First-principles data

intermetallic ScZnGa (Pnma) by DFT (r2SCAN) → volume 17.3 Å^3/atom
silver copper scandium sulfide AgCuSc2S4 (P3m1) by HSEsol → volume 19.0 Å^3/atom
strontium hafnium titanium oxide Sr2HfTiO6 (Fm-3m) by r²SCANh → volume 12.8 Å^3/atom
rubidium iron chromium fluoride Rb2FeCrF6 (I4/mmm) by r²SCAN+U → volume 15.1 Å^3/atom
ordered Sr0.5Ca0.5Br2 (P2/c) by optB88-vdW → volume 34.6 Å^3/atom
lithium iron gold arsenide Li2FeAuAs2 (P-4m2) by DFT (r2SCAN) → volume 17.3 Å^3/atom
TlCu2F7 (Imma) by r²SCAN+rVV10 → volume 12.9 Å^3/atom
SnVF6 (R-3) by r²SCAN+U → volume 15.1 Å^3/atom
tin bromide SnBr2 (Pmn21) by rVV10 → volume 33.5 Å^3/atom
manganese rhodium titanium telluride MnRh3Ti2Te3 (Imm2) by DFT (r2SCAN) → volume 19.5 Å^3/atom
intermetallic Na2Au3In (P63/mmc) by DFT (r2SCAN) → volume 21.2 Å^3/atom
KSeH (P21/m) by r²SCAN+rVV10 → volume 24.9 Å^3/atom
LaScTe3 (Pnma) by BEEF-vdW → volume 32.6 Å^3/atom
copper zirconium sulfide CuZr3S6 (Cm) by DFT (r2SCAN) → volume 20.8 Å^3/atom
Gd5Ru2O12 (C2/m) by DFT (r2SCAN) → volume 13.6 Å^3/atom
rubidium lithium cerium fluoride Rb2LiCeF6 (Fm-3m) by r²SCAN+U → volume 16.6 Å^3/atom